Calculated properties

Formula; Symmetry; Method; Remark; Mixing enthalpy with respect to R3̄m AgGaS₂ and R3̄m AgInS₂ [meV per atom]
Ag3InGa2S6; C2/m; PBE0; doubtful: it includes the strain energy of another functional's geometry; 8.173